DFT results

Calculations on Ir-193 Moessbauer spectrometry of tetragonal LaIr2GeP (space group P4/nmm) with r²SCAN yield a mean isomer shift against Ir metal of -0.18 mm/s.

Calculations on trigonal LiMnScCl6 (lithium manganese scandium chloride) (space group P-31c) with r²SCAN+U yield a hole mass (in the ab plane) of 5.6 m_e and a hole mass (along c) of 11 m_e.

Calculations on orthorhombic BaNiUS3 (barium nickel uranium sulfide) (space group Cmcm) with r²SCAN yield a mean Bader basin volume (Ba) of 25.9 Å³, a mean Bader basin volume (Ni) of 13.3 Å³, a mean Bader basin volume (U) of 19.5 Å³ and a mean Bader basin volume (S) of 26.0 Å³.

Calculations on tetragonal Zr5Cd3 intermetallic (space group P4/mmm) with r²SCAN yield a unscreened plasma energy of free electrons of 3.75 eV, a least unscreened plasma energy over polarisations of 2.30 eV, a lowest plasmon of 13.08 eV, a plasmonic quality −ε1/ε2 at 633 nm of 0.13, a sunlight absorbed by an opaque piece of 41 % and a daylight through a 10 nm film of 25 %.

With r²SCAN+U+rVV10, we obtain for RbMnICl6 (space group Cm) a sizes of spin moments (with spin-orbit coupling, Mn) of 3.23 μB and a net spin moment (with spin-orbit coupling) of 3.01 μB per formula unit.

Calculations on monoclinic TiTa2W8 intermetallic (space group C2/m) with r²SCAN yield a reflectance (450 nm) of 52 %, a reflectance (550 nm) of 55 %, a reflectance (633 nm) of 58 % and a reflectance (650 nm) of 58 %.

With r²SCAN+rVV10, we obtain for triclinic C10H11Cl2N3Pd (space group P-1) a formation energy of -0.1 eV/atom.

With r²SCAN, we obtain for trigonal Rb3Sc(PO4)2 (space group P-3m1) an electron mass (in the ab plane) of 1.3 m_e and an electron mass (along c) of 13 m_e.